First-principles data

Cs3MoBr6 (P21/c, #14) was studied in r²SCAN+U+rVV10, where its net spin moment equals 0.00 μB per atom. Within r²SCAN+rVV10, Mg4MnSe5 (I-4, #82) is found to have a net spin moment of 0.00 μB per atom. Rb3LaPu2Te6 (C2/m, #12) was studied in r²SCAN+rVV10, where its net spin moment equals 0.00 μB per atom. Within r2SCAN meta-GGA, Zr3Bi (P4/mmm, #123) is found to have a net spin moment of 0.00 μB per atom. Within r2SCAN meta-GGA, Mn5Sb4 (P-6m2) is found to have a net spin moment of 2.02 μB per atom. Within r2SCAN meta-GGA, Na3Li2RuO6 (C2/m) is found to have a net spin moment of 0.08 μB per atom. Ti5AlTe2 (I4/mcm, #140) was studied in r2SCAN meta-GGA, where its net spin moment equals 0.10 μB per atom. Within r2SCAN meta-GGA, TiNi4Rh (F-43m, #216) is found to have a net spin moment of 0.32 μB per atom. VB4O7 (Cmcm, #63) was studied in r²SCAN+U, where its net spin moment equals 0.00 μB per atom. CaYRh6B4 (Pmmm, #47) was studied in r2SCAN meta-GGA, where its net spin moment equals 0.02 μB per atom. Within r²SCAN+U, BaCuSi2O6 (I41/acd, #142) is found to have a net spin moment of 0.00 μB per atom. Ag2MnSbSe4 (Pmn21, #31) was studied in r²SCAN+rVV10, where its net spin moment equals 0.51 μB per atom. Within r²SCAN+rVV10, Tl3Ce3SnS8 (R-3m, #166) is found to have a net spin moment of 0.06 μB per atom. Li3Mn2ZrSe6 (C2/m, #12) was studied in r2SCAN meta-GGA, where its net spin moment equals 0.75 μB per atom. Within r2SCAN meta-GGA, Ba3SrMg3 (Cmmm, #65) is found to have a net spin moment of 0.00 μB per atom. V2FeCoP2 (Pmc21, #26) was studied in r2SCAN meta-GGA, where its net spin moment equals 0.00 μB per atom. Within r2SCAN meta-GGA, Ag2Cu2F7 (Fd-3m) is found to have a net spin moment of 0.27 μB per atom. Mn22FeC6 (Fm-3m) was studied in r2SCAN meta-GGA, where its net spin moment equals 0.06 μB per atom. Within r²SCAN+U, CrWMoO6 (P-31c, #163) is found to have a net spin moment of 0.67 μB per atom. SrLaSi2 (Amm2, #38) was studied in r2SCAN meta-GGA, where its net spin moment equals 0.15 μB per atom. Within r²SCAN+rVV10, Ba2MnUTe6 (I4/m, #87) is found to have a net spin moment of 0.52 μB per atom. Within r2SCAN meta-GGA, Zr3MnIr2 (Cmmm, #65) is found to have a net spin moment of 0.42 μB per atom. Zr3Co2Ir (Cmmm, #65) was studied in r2SCAN meta-GGA, where its net spin moment equals 0.46 μB per atom. Within r²SCAN+rVV10, La8As3P3N (R-3m) is found to have a net spin moment of 0.09 μB per atom. Ni3Ir2 (R-3m, #166) was studied in r2SCAN meta-GGA, where its net spin moment equals 0.72 μB per atom. CuAmBr6 (C2/m, #12) was studied in r²SCAN+U+rVV10, where its net spin moment equals 0.50 μB per atom. Within r2SCAN meta-GGA, CaCuF6 (C2/m, #12) is found to have a net spin moment of 0.00 μB per atom. Sr12RhBi6 (R-3, #148) was studied in r²SCAN+rVV10, where its net spin moment equals 0.04 μB per atom. Within r2SCAN meta-GGA, Ni3IrCu2 (Fddd) is found to have a net spin moment of 0.45 μB per atom. Within r2SCAN meta-GGA, Sc4Mg3Hf (P4/mmm, #123) is found to have a net spin moment of 0.00 μB per atom. CrHfSe4 (P2/m, #10) was studied in r²SCAN+rVV10, where its net spin moment equals 0.40 μB per atom. orthorhombic Fe7C3 (Pnma, #62) was studied in r2SCAN meta-GGA, where its net spin moment equals 1.50 μB per atom.